r2SCAN on r2SCAN+rVV10 geometries gives a Cl atom (bonded to Al) of intact adsorbed AlCl3 on clean CoSi2(111) surface with Si–Co–Si trilayer termination (coverage 0.91 per nm²) an initial-state Bader charge of Cl (no core hole) of -0.79 e, a final-state Bader charge of Cl, including the core-hole charge of -0.03 e and a screening electrons gained by the adsorbate with the core hole (Bader count, which overstates charge transfer) of 0.50.